monoclinic Cs2NaTaTe4 [C2] | G₀W₀@r²SCAN | calculated E_g,dir − E_g (G0W0, no excitonic effects): 0.07 eV
orthorhombic U4BeSi3 [Pmm2] | r²SCAN | cell volume per atom: 18.0 Å³/atom